According to ωB97M-V/SMD//B3LYP-D4 with 12 explicit outer waters plus a DLPNO-CCSD(T) correction found without them, the binding of C$_2$H$_2$O$_4$ to [Si(OH)$_4$] in water to give [Si(C$_2$HO$_4$)(OH)$_3$(H$_2$O)] (ligand, in any protonation state: oxalate) (remark: not checked against measurements, and ωB97M-V/SMD's mean absolute error on binding constants is 1.8 log units) has a log K at 25 °C of -6.7.

At the PBEsol ΔSCF on r2SCAN+rVV10 geometries level, a C atom (bonded to 3 H and C; 2.3 Å above the adsorbate-free surface's top heavy atom) of intact adsorbed InEt3 on silanol-terminated SiO$_2$ (α-cristobalite, (101) face) with 4.9 single ≡Si–OH sites per nm² (surface coverage 0.61 nm⁻²) (remark: not checked against measurements) shows a core-level C 1s binding-energy shift (relative to C bonded to 3 H and C in gaseous InEt3) of -0.31 eV.

According to r2SCAN+rVV10, a (111) slab in vacuum with 5 cation layers cleaved from bulk cubic HfO$_2$ (space group P-43m) (at +3% biaxial strain, bare, held to its symmetry) (remark: not checked against measurements; keeps its phase only while its symmetry is held) has an effective co-ordination number of cation layer 1, counting inwards from the face with positive bound polarisation charge of 6.1, an effective co-ordination number of cation layer 2, counting inwards from the face with positive bound polarisation charge of 7.0, an effective co-ordination number of cation layer 3, counting inwards from the face with positive bound polarisation charge of 7.1, an effective co-ordination number of cation layer 4, counting inwards from the face with positive bound polarisation charge of 7.1 and an effective co-ordination number of cation layer 5, counting inwards from the face with positive bound polarisation charge of 6.0.

According to r2SCAN meta-GGA, cleavage through a sheet of S on Si sites in the (111) plane of Si (Fd-3m) (S areal density 1.95 nm⁻², i.e. 1 per 4 in-plane primitive cells, uncharged cell, interlayer spacing 2.36 Å at the cut) has a rigid-body separation energy E$_{sep}$ at a crack opening of 2.2 Å of 2.916 J m-2 and an ideal work of separation (rigid, fully separated) of 3.036 J m-2.

At the transition-state theory on optB88-vdW//r2SCAN+rVV10 level, HfCl4 adsorbed on a full inhibitor layer of pivalic acid (bound by tBuCOOH → C5H9O2* + ½ H2; 3.4 per nm²), less one molecule per cell, on clean (111) surface of copper (supercell area of 1.48 nm²) (remark: not checked against measurements; the inhibitors move aside, over an unknown barrier; with estimated vibrations) shows an activation energy for molecular desorption from the Arrhenius equation at 250 °C of 1.91 eV, a common logarithm of k$_{des}$ in s⁻¹ for the molecularly adsorbed species leaving intact at 150 °C of -6.0, a common logarithm of k$_{des}$ in s⁻¹ for the molecularly adsorbed species leaving intact at 250 °C of -1.6 and a common logarithm of k$_{des}$ in s⁻¹ for the molecularly adsorbed species leaving intact at 350 °C of 1.4.

At the rev-vdW-DF2 level, the reaction Me-amd* + NH3* → HMe-amd* + NH2* on Rh(111) (HMe-amd: N,N'-dimethylacetamidine, Me-amd: N,N'-dimethylacetamidinate) (remark: this method missed its lab check) shows an activation barrier with respect to the separately adsorbed reactants of 0.68 eV.

At the r2SCAN ΔSCF level, an In atom (with a share of the trapped electrons; neighbours O at 2.07, 2.20, 2.33 and 2.39 Å; nearest metal In at 2.76 Å; 3.21 Å from the defect) at interstitial H (charge -1; as a hydroxyl; nearest metals In at 2.5 Å, In at 2.5 Å, In at 2.8 Å, Zn at 2.8 Å and In at 3.0 Å) in InGaZnO$_4$ quenched into the amorphous state at 270 K ps⁻¹ (remark: not checked against measurements; a learned potential made the glass; metals trap two of the electrons, and in HSE06 such forms are almost never as stable as charge +1; without the cell's charged background, about 0.2 eV higher per unit of positive charge) shows an indium 3d core-level binding energy minus its mean value in the film without defects of -0.32 eV.

According to optB88-vdW//rev-vdW-DF2, the reaction AlH3Cl* → AlH2Cl* + H* on Mo(110) (remark: this method puts whole depositions too far uphill; a bond is so stretched that an adsorbate may be little more than its pieces) has an energy of reaction with all species adsorbed separately of -0.53 eV.